r2SCAN gives the (010) facet of monoclinic Sr₃Cd₂P₄ (space group C2/m) (film 4.3 angstroms in thickness) a computed energy gap of 0.64 eV.
optPBE-vdW predicts that the (10-10) facet of hexagonal MgCu₃Zn₂ (space group P6₃/mmc) (film 10.8 angstroms in thickness) has a computed energy gap of 0.00 eV.
HSE06 predicts that the (100) facet of ThCr2Si2-type SrCo₂Si₂ (film 3.9 angstroms in thickness) has a computed energy gap of 0.00 eV.
r2SCAN predicts that FrLuS2 (space group P63/mmc) has a computed energy gap of 2.44 eV.
r2SCAN+rVV10 predicts that monoclinic InBiSb₂Ga₂Te₉ (space group Cm) has a computed energy gap of 0.00 eV.
PBEsol gives the (010) facet of monoclinic Nb₂CoSi₂ (space group C2/m) (film 3.7 angstroms in thickness) a computed energy gap of 0.00 eV.
HSE06 predicts that the (010) facet of orthorhombic CaIr₂B₂ (space group Fddd) (film 4.6 angstroms in thickness) has a computed energy gap of 0.00 eV.
Experimentally, bulk YGe (Cmcm) has a band gap of 0 eV (metallic, no gap). HSE12s+SOC gives the (110) facet of CrB-type YGe (film 3.9 angstroms in thickness) a computed energy gap of 0.00 eV.